DFT results

When the reaction O-VO(OiPr)2* → O-VHO(OiPr)* + Me2C=O (β-hydride elimination; following O-H* + VO(OiPr)3 → O-VO(OiPr)2* + iPrOH; the grafted V is bonded to one O of the surface) on α-cristobalite SiO$_{2}$(101) with 4.9 Q3 silanols (single Si-OH) per nm² (in-plane supercell area 1.63 nm²) is calculated with rev-vdW-DF2//r²SCAN+rVV10 (remark: not checked against measurements), the activation barrier is 1.97 eV, the E$_{b}$,rev referenced to the adsorbed products is 0.31 eV and the energetic span δE, max(E$_{j}$ − E$_{i}$) with state j after state i, desorption included is 2.44 eV.